DFT results

At the r²SCAN molecular dynamics level, the recoil ejection of MgF from the surface of (100) surface of MgO, initially bare, where 2.8 O per nm² are each replaced by 2 F (kick along the outward normal to the group MgF as a whole with ligands that it shared with its neighbours, which has 3 Mg-F and 1 F-Mg bonds to the surface and whose Mg is outermost, 1.41 nm² cell at 0 K, one trajectory after a recoil of 15.66 eV) shows a vertical displacement of MgF at 55.77 fs of 3.54 Å, a vertical displacement of MgF at 68.11 fs of 4.03 Å, a vertical displacement of MgF at 83.94 fs of 4.55 Å and a vertical displacement of MgF at 100.04 fs of 5.01 Å.